Ti3Cu2O8 (C2/m, #12); r²SCAN; F_vib(50 K) 68 meV per atom; F_vib(100 K) 67 meV per atom; F_vib(200 K) 59 meV per atom; F_vib(298 K) 43 meV per atom; F_vib(600 K) -40 meV per atom; F_vib(1000 K) -204 meV per atom
Lu3(SeO3)4F (P63), at 600 K; r²SCAN; κ_lat (a axis) 0.69 W/(m·K); lattice thermal conductivity κl in the b direction 0.69 W/(m·K); lattice thermal conductivity κl in the c direction 1.1 W/(m·K)